Calculated properties

Formula	Symmetry	System	Method	Remark	Vacuum work function [eV]
STeW	R3m, No. 160	2D slab, 3-layer	PBE+D3(BJ)	doubtful	5.7